Computed values

Task: estimate the r²SCAN result for TaPd₅ (space group C2/m).
Answer: lowest optical phonon at the zone centre (negative if imaginary) 102.8 cm⁻¹